Computed values

HF$_{2}$Si–OSiF$_{3}$ species by MP2 (Psi4, basis: cc-pwCVTZ) => ΔE$_{rxn}$ (with CF radical) -1.224 eV
F$_{2}$(HO)Si–OSiF$_{3}$ species by CCSD(T) at the basis limit => ΔE$_{rxn}$ (with CF radical) -0.984 eV
H$_{2}$(H$_{3}$SiO)Si–OSiF$_{3}$ species by CCSD(T) (Psi4, basis: cc-pV(T+d)Z) => ΔE$_{rxn}$ (with CF radical) -0.983 eV